Computed values

Calculations on the H–B complex (H_{i}–B_{In}) in InP (charge +1, C3v symmetry, local vibrational mode: the highest of 10, mainly a stretch of P-H) with r2SCAN yield a ν_anh(0→1) of the uncoupled mode of 2198 cm⁻¹, a first-overtone band position including anharmonicity of 4250 cm⁻¹, an anharmonic fundamental frequency with H replaced by D of 1607 cm⁻¹, an anharmonic H/D frequency ratio of 1.368 and a (ν_anh − ν_harm)/ν_harm of -5.9 %.